Simulation summary

r²SCAN predicts that an ordered alloy with Cd substituting for 1 of 8 Al atoms in AlN [P6<sub>3</sub>mc] (wurtzite structure, neutral Al7CdN8 cell of symmetry P3m1, in tension along [0001], other stresses relaxed) has a μ<sub>tot</sub> (per 16-atom cell, 12.5% tensile strain) of 1 Bohr magnetons and a μ<sub>tot</sub> (per 16-atom cell, 13.8% tensile strain) of 1 Bohr magnetons.